{"compound": "Ta3AlC", "space_group": "Cmcm", "system": "(130) surface", "method": "DFT (r2SCAN)", "workfunction [eV]": 4.5}
{"compound": "La23CmCu24Bi32", "space_group": "I-4", "method": "r²SCAN+rVV10", "bulk modulus B0 [GPa]": 71}
{"compound": "CrFe2Pd4", "space_group": "C2/m", "method": "DFT (r2SCAN)", "atomic volume [A^3/atom]": 14}
{"compound": "Ga4As3N", "space_group": "P-43m", "system": "neutral missing N atom (v_N), nitrogen-rich environment", "method": "DFT (r2SCAN)", "ΔEf [eV]": 1.9}
{"compound": "Cs4IrSn8Sb", "space_group": "I4mm", "method": "r²SCAN+rVV10", "net magnetic moment μ [μB per atom]": 0.0}
{"compound": "Fe2(TeO3)3 (iron(III) tellurite)", "space_group": "Pnma", "method": "DFT (r2SCAN)", "net magnetic moment μ [μB per atom]": 0.0}
{"compound": "Zr3RuOs2B3", "space_group": "Pmma", "system": "(101) surface", "method": "DFT (r2SCAN)", "surface formation energy [J/m2]": 3.1}
{"compound": "AgVO2(OH)2", "space_group": "C2/c", "system": "(001) surface", "method": "r²SCAN+rVV10", "IP [eV]": 5.7}
{"compound": "Li3La3Sb4", "space_group": "I-43d", "method": "r²SCAN+rVV10", "crystallographic density Dx [g/cm³]": 6.10, "energy above the lowest-energy combination of other phases [meV atom⁻¹]": 179, "cohesion energy [eV atom⁻¹]": 3.91}
{"compound": "Mg3ZnSb2N6", "space_group": "P21", "system": "(100) surface", "method": "r²SCAN+rVV10", "surface formation energy [J/m2]": 1.7}
{"compound": "CsSc2ThTe2", "space_group": "P4/mmm", "method": "DFT (r2SCAN)", "γ (most stable face and termination) [J/m2]": 0.20, "WF of the most easily formed facet in its most stable termination [eV]": 2.03}
{"compound": "SrNd2Ga2O7", "space_group": "Cc", "system": "(010) surface", "method": "DFT (r2SCAN)", "remark": "4f levels left out", "IP [eV]": 5.9}